Simulation summary

| Compound | Case | Method | Remark | Result |
|---|---|---|---|---|
| bare RuAl(110) | surface Ru atom (bonded to 6 Al and 4 Ru, and to 2 C and Co of the adsorbate; 0.1 Å above the adsorbate-free surface's top heavy atom) beside reacted dicobalt hexacarbonyl tert-butylacetylene (split into C10H9Co2O4 (on Al and Ru), 2 × CO (on Ru) and H (on Ru)), coverage 1.00 per nm² | PBEsol ΔSCF on r²SCAN+rVV10 geometries | its lab check passed, but had no case like this; its calibration, in a metal, may not carry over; other products may be lower | Ru 3d5/2 binding energy (referenced to the Fermi level, calibrated to one measured line) 279.35 eV |
| Ru(0001) with a quarter monolayer of atomic oxygen adsorbed at hcp hollows in a (2×2) arrangement | surface Ru atom (bonded to H and 9 Ru, and to C of the adsorbate; 1.1 Å below the adsorbate-free surface's top heavy atom) beside intact adsorbed CoCp2, surface concentration Γ = 0.99 nm⁻² | r²SCAN ΔSCF on r²SCAN+rVV10 geometries | its lab check passed, but had no case like this | Ru 3d5/2 binding energy (referenced to the Fermi level, calibrated to one measured line) 279.63 eV; Ru 3d5/2 relative binding energy (substrate line set to zero) -0.36 eV; initial-state part of BE(Ru 3d5/2) − BE(substrate Ru 3d5/2) -0.38 eV; Ru 3d5/2 final-state shift vs. the substrate line 0.02 eV |
| bare W(110) | Ru atom (bonded to 6 C, and to 3 W of the surface) of intact adsorbed RuCp2, coverage 0.88 per nm² | RPBE ΔSCF on r²SCAN+rVV10 geometries | its lab check passed, but had no case like this; partly dissociated, with a bond stretched by over 18%; its calibration, in a metal, may not carry over; less sure for a transition metal in a compound | Ru 3d5/2 binding energy (referenced to the Fermi level, calibrated to one measured line) 279.99 eV |